First-principles data

compound; functional; remark; ΔE_diss(0 K) [eV]
gas-phase dissociation Ru(EtCp)Me(CO)2⁺ → Ru(EtCp)Me(CO) + CO⁺; ωB97M-V//ωB97X-D3(BJ); not checked against measurements; 8.59
gas-phase dissociation Si(OMe)2(OEt)⁻ → Si(OMe)2 + OEt⁻; ωB97M-V//ωB97X-D3(BJ); not checked against measurements; 2.58
the gas-phase dissociation SiHFCl2⁺ → SiHCl2 + F⁺; ωB97M-V//ωB97X-D3(BJ); not checked against measurements; 12.55
gas-phase dissociation Pt(MeCp)Me2⁻ → Pt(MeCp)Me⁻ (rearranged) + CH3; ωB97M-V//ωB97X-D3(BJ); not checked against measurements; 2.67